Simulation summary

a-Al2O3 with a surface OH coverage of 7.2 per nm², reaction HBpin → B(pin)* + H* (HBpin = pinacolborane), 1.11 nm² supercell by ωB97M-V//r2SCAN+rVV10 (remark: r2SCAN+rVV10 missed its lab check on barriers; includes a surface proton's move; one patch of a glass that a learned potential made; the slab has a lower form) => transition-state energy relative to the adsorbed state 0.84 eV
α-cristobalite SiO2(101) with surface densities of 2.4 × 10^14 cm⁻² OSiMe3 and 2.4 × 10^14 cm⁻² OH, etch step (*O)Si(CH3)3 + HF(g) → (*O)SiF(CH3)2 + CH4(g) (HF replacing CH3), 1.63 nm² surface cell by ωB97M-V//r2SCAN+rVV10 (remark: r2SCAN+rVV10 missed its lab check on barriers) => intrinsic barrier from the adsorbed state 1.73 eV, relative energy of the transition state, with the separated reactants as zero 1.36 eV, activation energy of the reverse reaction, measured from the adsorbed products 3.27 eV